r²SCAN predicts that O-vacancy defect in amorphous InGaZnO₄ (mean over O sites coordinated by 3 In and 1 Zn) (remark: a learned potential made the glass; not checked against measurements) has a relative site energy versus the average O site (q = +2) of 0.19 eV.